Computed values

compound; space group; system; functional; minimum Mo–Mo separation [Å]
Ta2Nb5MoAsP7; Cm, monoclinic; middle pair; r2SCAN meta-GGA; 4.769
Hf10MoGe5; C2/m; close pair; r2SCAN meta-GGA; 3.189
Nb8MoRh7; I4mm, tetragonal; middle pair; DFT (PBEsol); 3.296
Ti4MoRh11; Ama2, orthorhombic; far pair; r2SCAN meta-GGA; 4.723
Ta5MoMn2Ga4C4; Cm, monoclinic; far pair; DFT (PBEsol); 5.285
Ta12MoW5; P-1, triclinic; close pair; r2SCAN meta-GGA; 2.775
Hf7Nb12Mo2W7C21; P1, triclinic; middle pair; r2SCAN meta-GGA; 5.156